DFT results

crystal, space group, system, method, total magnetic moment per atom [μ_B/atom]
KMnSi2O6, C2/c, -, PBE+U, 0.40
β-AsLiO5V, -, uniaxial [100] strain of +0.75%, PBE, 0.12